Computed values

HSE06 on r2SCAN geometries gives a Ga atom (bonded to 4 O; 3.55 Å from the defect) at interstitial H (charge -1; as H on metal; nearest metals Ga at 1.5 Å, Ga at 3.6 Å, Ga at 3.6 Å and Zn at 3.9 Å) in a-InGaZnO$_{4}$ at a low density of 4.75 g/cm³ (remark: such values missed their lab check; a learned potential made the glass; usually not the lowest form at this charge) a ⁷¹Ga quadrupolar coupling constant C_Q of 22.1 MHz.

r2SCAN with semicore states predicts that a Ga atom (bonded to 4 O at 1.87 to 1.91 Å) in Ga$_{2}$O$_{3}$ in the amorphous state (quenched structure 3, no defects) (remark: such values missed their lab check; a learned potential made the glass) has a ⁷¹Ga quadrupolar coupling constant C_Q of 14.1 MHz.

HSE06 on r2SCAN geometries gives a Ga atom (bonded to 4 O; 2.81 Å from the defect) at an O vacancy holding two H (charge 0; as two H on metals; the missing O was bonded to 3 In and 1 Ga; nearest metals In at 2.2 Å, In at 2.2 Å, In at 2.2 Å, Ga at 2.3 Å and In at 3.1 Å) in amorphous phase of In-Ga-Zn-O with 4:1:1 cation stoichiometry (remark: such values missed their lab check; a learned potential made the glass) a ⁷¹Ga quadrupolar coupling constant C_Q of 13.1 MHz.

r2SCAN gives a Ga atom (bonded to 5 O at 1.90 to 1.99 Å) in amorphous phase of In-Ga-Zn-O with 1:4:1 cation stoichiometry (quenched structure 2, no defects) (remark: such values missed their lab check; a learned potential made the glass) a ⁷¹Ga quadrupolar coupling constant C_Q of 20.9 MHz and a quadrupolar asymmetry of 0.24.

HSE06 on r2SCAN geometries predicts that a Ga atom (bonded to 4 O; 2.73 Å from the defect) at an O vacancy holding one H (charge +1; as H on metal; the missing O was bonded to 1 In and 2 Ga; nearest metals Ga at 1.8 Å, In at 2.0 Å, Ga at 2.7 Å, Zn at 3.2 Å and In at 3.3 Å) in amorphous phase of In-Ga-Zn-O with 2:1:1 cation stoichiometry (remark: such values missed their lab check; a learned potential made the glass) has a ⁷¹Ga quadrupolar coupling constant C_Q of -22.7 MHz.

HSE06 on r2SCAN geometries gives a Ga atom (bonded to 5 O; 3.95 Å from the defect) at interstitial H (charge -1; as a hydroxyl; nearest metals Zn at 2.6 Å, Ga at 2.6 Å, Ga at 2.7 Å, In at 3.3 Å and In at 3.3 Å) in amorphous phase of In-Ga-Zn-O with 1:3:2 cation stoichiometry (remark: such values missed their lab check; a learned potential made the glass; metals trap two of the electrons, and in HSE06 such forms are almost never as stable as charge +1) a ⁷¹Ga quadrupolar coupling constant C_Q of 12.8 MHz.